Simulation summary

formula & space group & case & functional & remark & ZPE-uncorrected E$_{bind}$(C_i–vacancy) with attraction taken as positive [eV] & vacancy trap binding energy for the carbon interstitial (attraction positive, r2SCAN ZPVE included) [eV] \\
\hline
WN & #221 & C at a vacancy trap on the W sublattice, C coordinated by 5 W & r2SCAN+rVV10 on rescaled r2SCAN geometries & not checked against measurements & 1.06 & 1.06 \\